With r2SCAN+rVV10, we obtain for RbZnSb [P63/mmc] a net magnetic moment μ of 0.0 μB per atom. Calculations on RbZrS2 [P63/mmc] with DFT (r2SCAN) yield a net magnetic moment μ of 0.0 μB per atom.